Compound & System & Theory & Remark & Surface-normal component of the infrared intensity per cell [km/mol] \\
\hline
clean Si(001)-2×1 & band of the wag of BH2 bonded to Si (one mode per cell) at the reacting site after the step BH3(g) → BH2* + H* (at the two atoms of one dimer (bare Si and bare Si)), 2.4 nm² cell & rev-vdW-DF2 & not checked against measurements; the product may have lower forms & 3.7 \\
α-cristobalite SiO$_2$(101) slab bearing 4.9 single silanols (≡Si-OH) per square nanometer of surface & band of the rock of CH3 bonded to N (the 4th highest in wavenumber of 5 such; 4 modes per cell) at the reacting site after the step O-H* + SiMe2(NMe2)2 → O-SiMe(NMe2)2* + CH4, 1.6 nm² cell & r²SCAN+rVV10 & not checked against measurements; the product may have lower forms & 72 \\